[DFT (PBEsol)] InMg2NaSe4 [No. 121], (100) surface, 6.2 Å film: surface energy = 0.56 J/m²
[DFT (LDA)] WSiC2 [R3m], (11-20) surface, 6.2 Å film (remark: doubtful: it includes the strain energy of another functional's geometry): surface energy = 2.44 J/m²
[PET-OMat-S (machine-learned potential)] MoTa5 [No. 123], (110) surface, 9.2 Å film: surface energy = 2.32 J/m²
[hybrid DFT (HSE06)] InAuZr [No. 194], (11-20) surface, 4.8 Å film (remark: doubtful: it includes the strain energy of another functional's geometry): surface energy = 1.31 J/m²
[DFT (PBEsol)] CsCl-type RuV, (110) surface, 12.6 Å film: surface energy = 2.60 J/m²
[SevenNet-l3i5 (machine-learned potential)] AlGa2Ni4Y [No. 166], (10-10) surface, 5.8 Å film: surface energy = 1.46 J/m²
[hybrid DFT (HSE06)] Cr3V [No. 63], (001) surface, 8.1 Å film (remark: doubtful: it includes the strain energy of another functional's geometry): surface energy = 3.62 J/m²
[hybrid DFT (HSE06)] Mg2Au3Bi [P4/mmm], (110) surface, 7.1 Å film (remark: doubtful: it includes the strain energy of another functional's geometry): surface energy = 0.65 J/m²
[DFT (PBEsol)] BiAuCa2 [No. 225], (110) surface, 7.9 Å film: surface energy = 0.60 J/m²
[DFT (PBEsol)] Heusler InCu2Gd, (110) surface, 9.3 Å film: surface energy = 1.32 J/m²
[DFT (r2SCAN)] InRuSc2 [No. 123], (110) surface, 6.9 Å film: surface energy = 1.60 J/m²
[DFT (PBEsol)] Sc8InS4 [I4/m], (101) surface, 10.3 Å film: surface energy = 1.41 J/m²
[hybrid DFT (HSE06)] Al2ZnAu8 [No. 2], (001) surface, 13.2 Å film (remark: doubtful: it includes the strain energy of another functional's geometry): surface energy = 0.94 J/m²
[DFT (PBEsol)] Ag2Au3 [No. 83], (110) surface, 4.5 Å film: surface energy = 1.26 J/m²
[r2SCAN+rVV10] Li2AgAsS4 [I-42m], (100) surface, 13.9 Å film: surface energy = 0.63 J/m²
[DFT (PBEsol)] Ga2Ir2LaSr [No. 164], (11-20) surface, 4.3 Å film: surface energy = 1.00 J/m²
[hybrid DFT (HSE06)] orthorhombic YLaO3 [No. 62], (001) surface, 11.7 Å film: surface energy = 1.14 J/m²
[PET-OMat-S (machine-learned potential)] TiNb2Mn3 [P4/mmm], (110) surface, 8.5 Å film: surface energy = 2.37 J/m²
[vdW-DF2] Al3Cu4Ag [No. 156], (11-20) surface, 5.5 Å film (remark: doubtful: it includes the strain energy of another functional's geometry): surface energy = 0.87 J/m²
[DFT (r2SCAN)] Ba3Sr [P-6m2], (11-20) surface, 8.6 Å film: surface energy = 0.33 J/m²
[HISS] Sr2OTe [Cmcm], (100) surface, 10.6 Å film (remark: doubtful: it includes the strain energy of another functional's geometry): surface energy = 0.70 J/m²
[DFT (r2SCAN)] AlPd5Mg2 [No. 55], (100) surface, 13.5 Å film: surface energy = 1.63 J/m²
[SevenNet-0 (machine-learned potential)] hexagonal TiB2, (10-11) surface, 10.1 Å film: surface energy = 2.57 J/m²
[DFT (r2SCAN)] Pd3Co [No. 166], (11-20) surface, 6.7 Å film (remark: doubtful: it includes the strain energy of another functional's geometry): surface energy = 1.74 J/m²
[SevenNet-0 (machine-learned potential)] InNi2Lu2 [No. 127], (100) surface, 7.2 Å film: surface energy = 1.19 J/m²
[r2SCAN+SOC] Pd8Cu [I4/mmm], (110) surface, 17.3 Å film (remark: doubtful: it includes the strain energy of another functional's geometry): surface energy = 1.71 J/m²
[EAM (force field)] Pd4Pt4Mg [No. 139], (110) surface, 11.8 Å film: surface energy = 2.56 J/m²
[EAM (force field)] WCo5 [P-62m], (10-10) surface, 7.5 Å film: surface energy = 2.06 J/m²
[HISS+SOC] Al2IrLa [No. 160], (11-20) surface, 10.9 Å film (remark: doubtful: it includes the strain energy of another functional's geometry): surface energy = 1.38 J/m²
[DFT (LDA)] RhSbS [No. 198], (001) surface, 12.0 Å film (remark: doubtful: it includes the strain energy of another functional's geometry): surface energy = 1.28 J/m²
[PET-MAD-S 1.6 (machine-learned potential)] AuBi [Fddd], (010) surface, 9.1 Å film: surface energy = 0.48 J/m²
[PET-OMAD-S (machine-learned potential)] TiPt8 [I4/mmm], (100) surface, 8.3 Å film: surface energy = 2.38 J/m²